the reaction Ti(CH3)Cl3* + H* → Ti(CH3)Cl2* + HCl* on Al-terminated Al3Ti(110) precovered with 17.1 H per nm², 1.4 nm² cell by harmonic transition-state theory on optB88-vdW//rev-vdW-DF2 (remark: the same calculation in rev-vdW-DF2 missed its lab check on clean surfaces' barriers; the barrier may be too high, as the path starts above the reactants' lowest state; the surface itself rearranges; the layer rearranges into a higher form than its reference, and a lower one may exist; the search may have missed a lower arrangement of the layer; a lower path, on which other bonds change too, may exist; may be too fast, as any rise to the separated fragments isn't counted) => log₁₀(k1/s⁻¹), forward step, per site with θ = 1 for each adsorbed reactant, T = 200 °C -13.2, log₁₀(k1/s⁻¹), forward step, per site with θ = 1 for each adsorbed reactant, T = 300 °C -8.8, log₁₀(k1/s⁻¹), forward step, per site with θ = 1 for each adsorbed reactant, T = 400 °C -5.7
reaction Ni(CH2CHCH2)(Cp)* → Ni(CH2CHCH2)* + (Cp)* on Al/Ni-terminated NiAl(110) precovered with 3.0 (Cp) per nm², 1.64 nm² cell by r2SCAN+rVV10//rev-vdW-DF2 (remark: the same calculation in rev-vdW-DF2 missed its lab check on clean surfaces' barriers; the barrier may be too high, as the path starts above the reactants' lowest state; DFT didn't follow the whole path) => ETS − EIS, with the adsorbed reactant as initial state 2.08 eV, apparent activation energy relative to the gas-phase reactant 1.48 eV
polar-oriented Al0.25Ga0.75N with Si3N4 overlayers, Si atom (bonded to 3 N at 1.76 to 1.83 Å and 1 Si at 2.58 Å; 1.3 Å from the defect's centre; 3.3 Å into the amorphous Si3N4 from the interface at the N face (000-1) of Al0.25Ga0.75N) at an N vacancy (charge +1; 4.0 Å into the amorphous Si3N4 from the interface at the N face (000-1) of Al0.25Ga0.75N) in a stack by PBEsol ΔSCF on HSE06 geometries (remark: atoms' shifts narrowly missed their lab check; one small model of the interface; the frozen core made Si's shifts 12% too large in test molecules) => Si 2p XPS peak shift toward higher binding energy from the average position inside the amorphous Si3N4 before the defect is introduced -0.38 eV, initial-state component of the Si 2p binding-energy shift, referenced to the average peak position inside the pristine a-Si3N4 0.08 eV, Si 2p binding energy shift arising from final-state effects, relative to the average line inside the amorphous Si3N4 in the absence of the defect -0.46 eV
cubic diamond (C), substitutional Au (AuC), charge 0, spin 3/2, about Td symmetry, nucleus: C with 4 C at 1.49 to 1.56 Å, 2.59 Å from the atom with the most spin, mean of 12 alike by DD-PBE0 on HSE06 geometries => isotropic ¹³C hyperfine coupling constant -3.56 MHz, b(¹³C) (where A∥ = a + 2b) 0.55 MHz, spin density integrated over the atom's Voronoi cell 0.011 electrons
hydroxylated α-Al2O3(0001), with 5.1 terminal OH and 5.1 bridging OH per nm², reaction O-H* + ZrCl4 → O-ZrCl3* + HCl (first ligand exchange), 1.37 nm² cell by r2SCAN+rVV10 (remark: other bonds change too) => zero-point energy correction to the activation barrier from the adsorbed state -0.02 eV
OsAl in Pm-3m, no. 221, vanadium-for-Os substitution, rich limits set by the pure elements or spontaneous vacancies, ignoring other compounds by RPBE on r2SCAN geometries (remark: not checked against measurements) => solution energy of V under Os-rich conditions, relative to bulk V 0.34 eV, solution energy of V under Al-rich conditions, relative to bulk V -0.39 eV
As-vacancy defect near the interface between HfO2 and GaAs(110), 0.9 Å into the GaAs from interface 1, the upper (110) face of GaAs against HfO2, at a site bonded to 3 Ga + 1 Hf by HSE06 hybrid DFT (remark: one site in one model; a metastable level; includes a wider rearrangement of the stack; the defect moves or rebonds away from this site; not converged with the cell's size; this method missed its lab check) => Et − Ev (-1/-2), GaAs 1.13 eV, (-1/-2) charge transition level below the CBM of GaAs 0.12 eV, (-1/-2) charge transition level above the VBM of amorphous HfO2 4.61 eV, depth of the (-1/-2) defect level below the conduction band edge of amorphous HfO2 0.94 eV
LaF3(0001), ligand transfer F* + Zn(CH3)2 → CH3* + ZnF(CH3), which hands CH3 to a top La atom (originally bonded to 9 F), 1.33 nm² cell by r2SCAN+rVV10 => zero-point correction to the activation barrier from the adsorbed state -0.06 eV, zero-point contribution to the energy of the transition state above the separated reactants 0.00 eV, zero-point correction to the adsorption energy before reaction 0.05 eV
TiSi2 in Fddd, no. 70, free-standing 2.03 nm diameter [100] nanowire, with a the shortest axis and c the longest, 111 atoms per repeat, as Ti37Si74, 300 K, current along the wire by PBEsol on rescaled r2SCAN geometries (remark: not checked against measurements) => ballistic conductance Gb 19.9 G₀, ballistic conductance per unit area 0.479 ×10¹⁵ S/m², ballistic conductance per unit area normalised by its bulk value 0.712, bulk-normalized conductivity (CRTA, same τ as bulk) 0.393
4H-SiC in P63mc, no. 186, Ge–Be complex (GeSi–BeSi), 4H polytype, charge -1, spin 1/2, on the hexagonal site of Si and the hexagonal site of Si, about C1 symmetry, nucleus: Be with 3 C at 1.83 to 1.84 Å, part of the defect, 2.23 Å from the atom with the most spin by r2SCAN on HSE06 geometries => isotropic ⁹Be HFCC a_iso 3.70 MHz, dipolar hyperfine coupling constant T of ⁹Be (A∥ = a_iso + 2T) -1.35 MHz, quadrupole interaction constant eQV_zz/h for ⁹Be 1.53 MHz, spin density integrated over the atom's Voronoi cell 0.047 electrons
initially bare Mo(110), then modified (added H: 7.2 per nm²), recoil ejection of MoH from the surface, kick along the outward normal to the group MoH as a whole with ligands that it shared with its neighbours, which has 10 Mo-Mo, 1 Mo-H and 2 H-Mo bonds to the surface and whose Mo lies 1.11 Å below the highest atom, 0.84 nm² cell at 0 K by r2SCAN molecular dynamics (remark: not checked against measurements) => estimated final outward KE of ejected Mo following a recoil of 8.089 eV 0.12 eV, estimated final outward KE of ejected Mo following a recoil of 12.58 eV 4.69 eV
B-Nb2O5, Co-for-Nb substitution (CoNb) by HSE06 hybrid DFT (remark: less sure for a partly filled d or f shell; an unsure finite-size correction; a charge may not be stable; the host's gap is unsure; this method missed its lab check) => transition level (5+/4+) above Ev 0.33 eV, transition level (5+/4+) below Ec 3.75 eV